r²SCAN gives ZrCu₂Ga (Fm3̄m) a lattice constant a of 6.181 Å.
GGA-PBEsol gives the neutral Sn_Au defect in CuAuSn (F4̄3m) (24-atom supercell, referenced to the pure elements) (remark: doubtful) a formation energy of 0.0 eV.